rhombohedral CaBiTiNbO₆ (R3) was studied in r2SCAN meta-GGA, where its mean imaginary relative permittivity ε″ due to interband transitions in the 800–2500 nm range equals 14.4, its mean absorption cross section per unit volume of a small sphere in water at wavelengths from 700 to 1350 nm equals 17.7 μm² per μm³ and its mean absorption cross section per unit volume of a small sphere in water at wavelengths from 400 to 700 nm equals 14.4 μm² per μm³.
tetragonal platinum aluminum silicide Pt₂AlSi₃ (P4̄m2) was studied in r2SCAN meta-GGA, where its mean imaginary relative permittivity ε″ due to interband transitions in the 800–2500 nm range equals 22.0, its mean absorption cross section per unit volume of a small sphere in water at wavelengths from 700 to 1350 nm equals 7.8 μm² per μm³ and its mean absorption cross section per unit volume of a small sphere in water at wavelengths from 400 to 700 nm equals 22.0 μm² per μm³.
NiPb2 (P42/mnm) was studied in r2SCAN meta-GGA, where its mean imaginary relative permittivity ε″ due to interband transitions in the 800–2500 nm range equals 33.4, its mean absorption cross section per unit volume of a small sphere in water at wavelengths from 700 to 1350 nm equals 4.2 μm² per μm³ and its mean absorption cross section per unit volume of a small sphere in water at wavelengths from 400 to 700 nm equals 11.5 μm² per μm³.
tetragonal SnSbAs (P4/nmm) was studied in r2SCAN+rVV10, where its mean imaginary relative permittivity ε″ due to interband transitions in the 800–2500 nm range equals 90.4, its mean absorption cross section per unit volume of a small sphere in water at wavelengths from 700 to 1350 nm equals 1.6 μm² per μm³ and its mean absorption cross section per unit volume of a small sphere in water at wavelengths from 400 to 700 nm equals 5.4 μm² per μm³.